compound, system, functional, remark, energy of the uncleaved crystal above the bulk monoclinic phase (space group P21/c) [meV per cation]
T-phase (P42/nmc) Hf0.5Zr0.5O2 (110) film with 8 layers of metal ions and vacuum on both sides, "Miller indices referred to a 3.6 × 3.6 × 5.2 Å cell, alternating Hf and Zr planes, 2 O each replaced by 2 F per surface per 26 Å² cell", PBEsol on r2SCAN+rVV10 geometries, not checked against measurements, 106.6
"freestanding (010)-oriented ZrO2 thin film 2 cation layers thick, cut from the ferroelectric orthorhombic Pca2_1 phase", "polarization axis c, lattice free to relax in plane, areas based on the as-cleaved geometry, adsorbate-free", PBEsol on r2SCAN+rVV10 geometries, not checked against measurements, 52.3